Computed values

## bare monoclinic-phase HfO2 (001) substrate, O atom (bonded to C; 3.0 Å above the adsorbate-free surface's top heavy atom; one of 3 alike) of intact adsorbed Mo(CO)6, at a coverage of 0.95/nm²
HSE06 ΔSCF on r2SCAN+rVV10 geometries results
remark: not checked against measurements; the surface is metastable, as it has a lower form; a bond of the surface opens
shift in O 1s binding energy from O bonded to C in gaseous hexacarbonylmolybdenum: -1.39 eV

## hydroxylated wurtzite ZnO(0001), with 5.6 bridging OH per nm², surface Zn atom (bonded to 3 O, and to Cl of the adsorbate; 1.3 Å below the adsorbate-free surface's top heavy atom) beside intact adsorbed AlCl3, coverage 0.92 per nm²
r2SCAN on r2SCAN+rVV10 geometries results
remark: the slab has an unscreened polarization field; partly dissociated, with a bond stretched by over 18%; at best metastable, as a reacted form is lower; a bond of the surface opens
Zn Bader charge (ground state): 1.25 e
Bader charge on Zn in the core-hole state, including the charge of the hole: 1.82 e

## hydroxylated α-Al2O3(0001) surface with 15.3 bridging OH groups per nm², surface O atom (bonded to H and 2 Al, and to Al of the adsorbate; 0.1 Å above the adsorbate-free surface's top heavy atom) beside the adsorbed product of the step O-H* + O-AlEt2* → (O)2AlEt* + C2H6 (earlier: AlEt3 monomer binds at O-H and loses Et as C2H6), at a coverage of 0.73/nm²
r2SCAN ΔSCF on r2SCAN+rVV10 geometries results
remark: its lab check passed, but had no case like this; the product may have lower forms
O 1s binding energy (referenced to the vacuum level of the adsorbate-free surface, calibrated to one measured line): 537.21 eV
binding energy offset of the oxygen 1s photoemission peak from the substrate's own peak: 2.97 eV
initial-state component of the O 1s binding energy shift with respect to the substrate line: 2.20 eV
final-state component of the O 1s CLS (referenced to the substrate line): 0.77 eV

## α-cristobalite SiO2(101) surface with 4.9 single silanol groups per nm², C atom (in C6H17HfN2O; bonded to 3 H and N; 3.1 Å above the adsorbate-free surface's top heavy atom) of the adsorbed product of the step O-Hf(NEtMe)3* + H2O → O-Hf(NEtMe)2(OH)* + HNEtMe (earlier: Hf(NEtMe)4 binds at O-H and loses NEtMe as HNEtMe), at a coverage of 0.61/nm²
PBEsol ΔSCF on r2SCAN+rVV10 geometries results
remark: not checked against measurements; the product may have lower forms
C 1s binding-energy shift relative to gas-phase Hf(NEtMe)4 (C bonded to 3 H and N), averaged over 4 atoms of this kind: 0.28 eV

## OH/H2O-terminated AlN(0001) (3:1, one ligand on every top Al) after HCl adsorption at 6.0 nm⁻², 1.00 nm² supercell
RPBE//r2SCAN+rVV10 results
remark: a rebuilt layer, which a real surface needn't reach; the polar slab has an unscreened field; the starting surface has a lower form
ΔV_vac relative to the unmodified surface, referenced to the bulk-like potential in the slab interior: 1.27 eV

## amorphous Ga-Zn-O with Ga:Zn = 1:1, H atom (neighbours Zn at 1.64 Å (which has 3 O), Ga at 1.77 Å (4 O); nearest O at 2.46 and 2.48 Å) at interstitial H (charge -1; as H on metal; nearest metals Zn at 1.6 Å, Ga at 1.8 Å, Zn at 2.4 Å, Ga at 3.0 Å and Zn at 3.1 Å)
LAK on r2SCAN geometries results
remark: such values missed their lab check, which had only other elements; a learned potential made the glass; usually not the lowest form at this charge
²H quadrupolar coupling constant (C_Q): 0.056 MHz
η_Q: 0.53

## bare monoclinic ZrO2(-111), N atom (bonded to 2 C and Zr, and to Zr of the surface; one of 3 alike) of intact adsorbed ZrCp(NMe2)3, coverage 0.75 per nm²
HSE06 ΔSCF on r2SCAN+rVV10 geometries results
remark: its lab check passed, but had no case like this
N 1s binding energy (referenced to the vacuum level of the adsorbate-free surface, calibrated to one measured line): 403.37 eV

## a-In2O3, H atom (neighbours In at 1.88 Å (which has 4 O), In at 2.04 Å (5 O); nearest O at 2.52 and 2.69 Å) at an O vacancy holding two H (charge +2; as one H on metal and a hydroxyl; the missing O was bonded to 3 In; nearest metals In at 2.2 Å, In at 2.3 Å, In at 2.4 Å, In at 3.2 Å and In at 3.2 Å)
LAK on r2SCAN geometries results
remark: such values missed their lab check, which had only other elements; a learned potential made the glass
²H quadrupolar coupling constant (C_Q): 0.048 MHz
η_Q: 0.31

## amorphous In-Ga-Zn oxide (In:Ga:Zn = 1:3:6), O atom (of a hydroxyl; neighbours Ga at 1.89 Å (which has 4 O), Zn at 2.10 Å (5 O), Zn at 2.21 Å (4 O); H at 0.977 Å; 0.98 Å from the defect) at interstitial H (charge +1; as a hydroxyl; nearest metals Zn at 2.3 Å, Ga at 2.5 Å, Ga at 2.6 Å, Zn at 2.7 Å and Ga at 3.1 Å)
LAK ΔSCF on r2SCAN geometries results
remark: a learned potential made the glass; without the cell's charged background, about 0.2 eV higher per unit of positive charge
O 1s core-level binding energy shift relative to the O average in the defect-free film: 2.34 eV

## Ni on 1L 1T-SnS2 (one adsorbed atom)
r2SCAN+rVV10 results
remark: this method missed its lab check on metal adatoms
adatom binding energy relative to the free atom (negative = bound): -4.370 eV

## reaction SiF3(Si(GeH3)3) + H2O2 → SiF3(OSi(GeH3)3) + H2O in aqueous solution, in pure water, 1 M undissociated molecules, continuum solvation only
DLPNO-CCSD(T)/CBS//B3LYP-D4 plus ωB97M-V/SMD solvation results
remark: checked against only a few measurements
free-energy change ΔG from reactants to products at 25 °C: -513.3 kJ mol⁻¹

## (110)-oriented GaP surface, otherwise free of adsorbates, reaction AsH3(g) + CH3* → AsH2* + CH4(g) (exchange with a surface group; the molecule's H atom bonds to the surface group's C atom, and the rest of the molecule stays on the surface) at a surface Ga atom, an adjacent P capped with H, A_cell = 1.25 nm²
r2SCAN+rVV10 results
remark: not checked against measurements
reactant E_ad (negative for exothermic adsorption): -0.81 eV
net energy change from isolated reactants to isolated products: -0.90 eV
E(adsorbed products before desorption) − E(separated reactants): -1.14 eV
desorption energy of the gas-phase product: 0.25 eV

## amorphous Ga-Zn-O with Ga:Zn = 5:1, O atom (neighbours Ga at 1.87 Å (which has 4 O), Ga at 1.91 Å (4 O), Ga at 1.93 Å (4 O); 1.81 Å from the defect) at an O vacancy (charge +2; the missing O was bonded to 2 Ga and 2 Zn; nearest metals Ga at 2.2 Å, Ga at 2.4 Å, Zn at 2.5 Å, Zn at 2.7 Å and Ga at 3.0 Å)
r2SCAN with half a core hole results
remark: such values missed their lab check; a learned potential made the glass; includes a lasting rearrangement of the glass
E_onset(with defect) − E_onset(without defect) for the same atom's O K-edge absorption: 0.38 eV
defect-induced shift of the same atom's O K-edge absorption centroid: -0.74 eV

## hydrogen-covered germanium (111) surface, reaction Ga(CH3)3(g) + H* → Ga(CH3)2* + CH4(g) (exchange with a surface group; the two bonds swap partners) at a surface Ge atom, 1.25 nm² supercell
rev-vdW-DF2//r2SCAN+rVV10 results
remark: not checked against measurements
pre-reaction adsorption energy, negative when bound: -0.38 eV
E(separated products) − E(separated reactants): -1.13 eV
energy of reaction from isolated reactants to adsorbed products, before any product desorbs: -1.25 eV
desorption energy of the gaseous product: 0.12 eV

## HfZrO4 (Pc, no. 7), Y–C complex (Y_Hf–C_O), polar orthorhombic phase, Hf and Zr in alternate (001) planes, charge +1, at a 3-fold site of O, C1 symmetry, local vibrational mode: the only one
PBEsol at r2SCAN's lattice results
remark: its lab check passed, but had no case like this
harmonic wavenumber ν̃: 944 cm-1

## rocksalt SrO with 4 Sr replaced by Ba in a supercell of 16 formula units, one special quasirandom structure, stress-free geometry, space group P1, pseudocubic a ≤ b ≤ c, mechanically clamped single domain at 0 K
LDA results
remark: the same calculation in r2SCAN+rVV10 missed its lab check
⟨ε_s⟩: 29.7
a-axis static dielectric constant: 32.3
static dielectric constant along b: 28.8
zero-frequency relative permittivity for E ∥ c: 28.1

## an O vacancy near the interface of Al2O3 on In-terminated InAs(001), 0.4 Å into the amorphous Al2O3 from interface 1, the upper cation-terminated (001) face of InAs against Al2O3, total charge 0, reaction: the O vacancy + H2 → 2 H on its cations
r2SCAN+rVV10 results
remark: one path at one site in one model; the H2 is bound to the site; an end point may not be fully relaxed; may include a change elsewhere in the stack; the path dips below its start; the reactants have a lower arrangement; not checked against measurements
forward activation energy: 0.03 eV
energy change of the reaction (products minus reactants): -0.87 eV

## amorphous In-Ga-O with In:Ga = 2:1, In atom (bonded to 5 O; to 6 O without the defect; 2.55 Å from the defect) at an O vacancy (charge +2; the missing O was bonded to 2 In and 1 Ga; nearest metals Ga at 2.0 Å, In at 2.3 Å, In at 2.6 Å, Ga at 2.9 Å and Ga at 3.7 Å)
HSE06 on r2SCAN geometries results
remark: such values missed their lab check, which had only other elements; a learned potential made the glass
¹¹⁵In nuclear quadrupole coupling constant (C_Q): 252 MHz

## oxygen vacancy with an added nitrogen atom near the interface of orthorhombic Hf0.5Zr0.5O2(100) deposited on amorphous SiO2, in o-Hf0.5Zr0.5O2, 0.7 Å away from interface 1
HISS results
remark: one site in one model; the defect moves or rebonds away from this site; includes a wider rearrangement of the stack; the same calculation in HSE06 missed its lab check
E_t − E_V (+3/+1, o-Hf0.5Zr0.5O2): 3.00 eV

## Si4O5N2 on (001) silicon, N atom (bonded to 3 Si at 1.69 to 1.75 Å; 4.0 Å from the defect's centre; 0.4 Å into the amorphous Si4O5N2 from the interface) at a regular Si-Si bond with added 2 H (charge 0; 1.0 Å into the Si from the interface) in a stack
HSE06 ΔSCF results
remark: atoms' shifts narrowly missed their lab check; one small model of the interface; a bond of the stack has broken
ΔE_B(N 1s) referenced to the average line position inside the a-Si4O5N2 layer without the defect: -0.89 eV

## gaseous Ru(Me-amd)2(NH2)2(CO), Me-amd: N,N'-dimethylacetamidinate
ωB97M-V//ωB97X-D3(BJ) results
remark: a species has a lower, rearranged form
triplet energy relative to the singlet state: 24.9 kJ mol⁻¹

## Ta2AlC (P63/mmc), In migration by the vacancy mechanism, on Al's site, paired with a vacancy of Al
PBEsol on r2SCAN geometries results
remark: not checked against measurements
solute–vacancy binding energy (positive = attractive): 0.12 eV

## O vacancy with added H near the SiO2/Si(001) interface, Si side of interface 1, d = 0.3 Å
HSE06 results
remark: one site in one model
net spin magnetic moment in charge state +1: 0.00 μ_B
nearest-neighbor distance of the H atom, to Si, charge state +1: 1.579 Å
IAO-based partial atomic charge on H at total charge +1: -0.21 e

## 4H-SiC(0001), with one OH on each top Si atom, ordered monolayer of the aminosilane C10H16F9NSi (O-H* + R-SiMe2(NMe2) → O-SiMe2R* + HNMe2, R = 1H,1H,2H,2H-perfluorohexyl), 2.04 molecules per nm², 1 per cell
r2SCAN+rVV10 on rev-vdW-DF2 geometries results
remark: this kind of calculation missed its lab check; on the hexagonally stacked one of this polytype's two terraces; such changes were mostly too negative; the uncoated slab has two close forms, which differ in work function
ΔWF upon coating (vacuum-level offset, band bending not included): 0.54 eV